The (001) face of KICl2 in No. 15 (8.7-Å-thick slab) was studied in PBEsol, where its electron affinity (EA) equals 3.93 eV.
Cd substituting for Al in Al2MnWO8 in Cmmm (1 in 4) was studied in r2SCAN (remark: doubtful), where its energy of substitution equals 7.24 eV.
Within r2SCAN, the (110) face of CuAlGe in No. 216 (6.1-Å-thick slab) is found to have a specific surface energy of 1.11 J/m2.
Within mTASK, HgB2C8N8 in No. 164 (remark: doubtful) is found to have a hole effective mass (harmonic mean over directions) of 3.049 m_e.
Within r²SCAN+rVV10+SOC, the (010) face of MoPt2SiGe2 in No. 26 (9.3-Å-thick slab) (remark: doubtful: it includes the strain energy of another functional's geometry) is found to have a specific surface energy of 2.78 J/m2.
LaPdPt3Al3 in No. 10 was studied in AM05, where its density of states N(E) averaged over approximately EF ± 0.4 eV equals 0.392 states/eV per atom.
Within LDA, the (11-20) face of AuAg4In in No. 156 (7.4-Å-thick slab) is found to have an E_vac − EF of 4.48 eV.
Within r²SCAN+rVV10, P substituting for As in Ba2ScAsO6 in Fm-3m (1 in 4) is found to have an energy of substitution of -1.62 eV.
Within r²SCAN-L, the (001) face of B-Ta2O5 (8.1-Å-thick slab) is found to have a valence band maximum below the vacuum level of 8.32 eV.
Within r2SCAN, Ag2FeSnSe2S2 in Pc (remark: not the ground state; doubtful: it includes the strain energy of another functional's geometry) is found to have an enthalpy of formation of -0.34 eV/atom.
Within r2SCAN, substitutional Ni on the Si site in Y3FeAl3Si2 in No. 189 (substitution level 1/6) is found to have an energy of substitution of 1.32 eV.
Within HSE06, the (100) face of LaRuCoB2 in No. 119 (9.4-Å-thick slab) is found to have a density of states N(E) averaged over approximately EF ± 0.2 eV of 0.263 states/eV per atom.
Within r²SCAN+SOC, a neutral Y vacancy (12-fold site) in Y5AgCu2 in No. 140 (32-site supercell, all Δμ = 0 relative to the elemental phases) (remark: doubtful: it includes the strain energy of another functional's geometry) is found to have an E_f of 1.88 eV.
Within PBEsol, a neutral Mo vacancy in TaW2Mo in No. 225 (32 atoms per supercell) is found to have a density of states N(E) averaged over approximately EF ± 0.4 eV of 0.586 states/eV per atom.
Within r2SCAN, ZnGa8Al2 in No. 65 is found to have a density of states N(E) averaged over approximately EF ± 0.4 eV of 0.354 states/eV per atom.
NbMo3S3Se5 in No. 8 was studied in rVV10, where its density of states N(E) averaged over approximately EF ± 0.4 eV equals 0.367 states/eV per atom.
A neutral Sc vacancy (next to 8 Ag and 6 Sc) in Mg2Sc3Ag3 in No. 12 (32 atoms per supercell) was studied in HSE06, where its density of states N(E) averaged over approximately EF ± 0.4 eV equals 0.562 states/eV per atom.
A neutral La vacancy in MgLa2Si2 in P4/mbm (30-atom cell, from the pure elements) was studied in OFR2 (remark: doubtful: it includes the strain energy of another functional's geometry), where its E_f equals 4.15 eV.
Within PBEsol, substitutional Al on the Ni site (8-fold site) in Hf2IrNi3Si4 in No. 115 (substitution level 1/12) is found to have a density of states N(E) averaged over approximately EF ± 0.4 eV of 0.364 states/eV per atom.
Pd6Te5S in No. 155 was studied in MS-PBEl (remark: doubtful: it includes the strain energy of another functional's geometry), where its enthalpy of formation equals -0.34 eV/atom.
Within PBEsol, LiCaAs in No. 129 is found to have a softest optical mode frequency at q = 0 (negative if unstable) of 108.1 cm⁻¹.
Sr2CaGa2Ge2 in Immm was studied in HSE12s, where its density of states N(E) averaged over approximately EF ± 0.4 eV equals 0.255 states/eV per atom.
Mg substituting for In (site 1 of 2) in In3AlAs4 in Amm2 (1 in 12) was studied in HSE06, where its computed largest energy gap near the Fermi level equals 0.927 eV and its computed highest occupied to lowest unoccupied eigenvalue gap equals 0.000 eV.
Within PBEsol, a (110)-oriented slab of Co2PtAl3 (thickness: approx. 8 Å, indexing: ordered cell, substitution: Si for outermost Al) is found to have a density of states N(E) averaged over approximately EF ± 0.2 eV of 0.536 states/eV per atom, a spin polarisation of the electronic states near the Fermi level of -29.74 % and a highest spin moment of any atom of 0.485 μB.
Within r2SCAN, BaCu2Sb2Se6 in P-1 is found to have an atomic volume of 32.0 Å3/atom.
TiBi in P4/nmm was studied in r²SCAN+D3(BJ), where its density of states N(E) averaged over approximately EF ± 0.2 eV equals 0.697 states/eV per atom and its average band velocity magnitude at EF equals 4.573 10⁵ m/s.
Within HSE12, the (110) face of Sc8AgGa2 in No. 12 (8.9-Å-thick slab) is found to have an E_vac − EF of 3.27 eV.
Within r²SCAN+D3(BJ)-ATM, substitutional Ta on the Al site in AgAlTe2 in No. 122 (substitution level 1/8) is found to have a net magnetic moment of the simulation cell (spin only) of 2 μB and a highest spin moment of any atom of 1.283 μB.
Substitutional La on the Ba site (site 3 of 4) in Ba7In3O2 in No. 10 (substitution level 1/14) was studied in PET-MAD-S 1.6 (machine-learned potential), where its energy of substitution equals -0.15 eV.
Within PBEsol, a (010)-oriented slab of Ge3O4 (t ≈ 12 Å, outermost O atoms replaced with Se) is found to have a density of states N(E) averaged over approximately EF ± 0.2 eV of 0.077 states/eV per atom.
Substitutional W on the Nb site (14-fold site) in Nb8N in No. 136 (substitution level 1/32) was studied in HSE06, where its density of states N(E) averaged over approximately EF ± 0.4 eV equals 0.646 states/eV per atom.
The (110) surface of AcSCl in F-43m (17.2 Å film) was studied in HSE06, where its computed Eg^dir equals 4.208 eV.